Computed values

We ran PBE+D3(BJ) on tetragonal ordered Sn0.5Si0.5O2 (I41md) (+1% uniaxial strain along [001]) and found that its mean electron mass is 0.26 electron masses.